According to r2SCAN, an O atom (bonded to 2 In, 1 Ga and 1 Zn at 1.91 to 2.41 Å) in non-crystalline InGaZnO$_{4}$ (quenched structure 3, no defects) (remark: such values missed their lab check; a learned potential made the glass) has a ¹⁷O quadrupolar coupling constant C_Q of -2.24 MHz and a quadrupolar asymmetry of 0.73.